Computed values

SrAuAs (P-6m2) was studied in r2SCAN+rVV10, where its calculated VBM–CBM gap equals 0.00 eV.
hexagonal Sc6RuGa2 (#189) was studied in r2SCAN+SOC, where its calculated VBM–CBM gap equals 0.00 eV.
Within GGA-PBEsol, tetragonal LaAuCuGa2(1 1 0) surface (#129) (6.5 Å film) is found to have a calculated VBM–CBM gap of 0.00 eV.
monoclinic Cu2HfS2Se(0 0 1) surface (#12) (13.3 Å film) was studied in HSE06, where its calculated VBM–CBM gap equals 1.56 eV.
rhombohedral Pb3Sn2Se5 (#166) was studied in r²SCAN, where its calculated VBM–CBM gap equals 0.20 eV.
The (10-10) surface of Ti2Al (P-62m) (4.3 Å film) was studied in r2SCAN+D3(BJ)-ATM, where its calculated VBM–CBM gap equals 0.00 eV.
Within HSE06, a (010) film of Sc6SiSe5 (about 12 Å thick ({110} on the underlying cubic axes), with Fe for the outermost Sc) is found to have a calculated VBM–CBM gap of 0.00 eV.
Within HSE06, orthorhombic In2Te(1 0 0) surface (#63) (4.3 Å film) is found to have a calculated VBM–CBM gap of 0.00 eV.
Within LDA, a sheet of tetragonal NbF4 (#139) (3 layers) is found to have a calculated VBM–CBM gap of 0.00 eV.
monoclinic Zr2Ti3RuN6(0 1 0) surface (#12) (4.6 Å film) was studied in HSE06, where its calculated VBM–CBM gap equals 0.00 eV.
Within GGA-PBEsol, tetragonal Hf2NiZnN(1 0 0) surface (#129) (6.8 Å film) is found to have a calculated VBM–CBM gap of 0.00 eV.
The (110) surface of TiNb2Mo (Fm-3m) (4.5 Å film) was studied in HISS, where its calculated VBM–CBM gap equals 0.00 eV.